WC gives trigonal ZrTi2Ni3Si3 (#156) (keeping the ZrTi2Pt3Si3 lattice) a calculated Eg of 0.6 eV.